Calculated properties

amorphous InGaZnO<sub>4</sub>, Ga atom (bonded to 5 O; 2.86 Å from the defect) at interstitial H (charge +1; as a hydroxyl; nearest metals Zn at 2.2 Å, In at 2.6 Å, Ga at 2.7 Å, In at 2.8 Å and Ga at 2.9 Å) by HSE06 on r²SCAN geometries (remark: such values missed their lab check; a learned potential made the glass) → ⁷¹Ga quadrupole coupling constant (C_Q) -12.0 MHz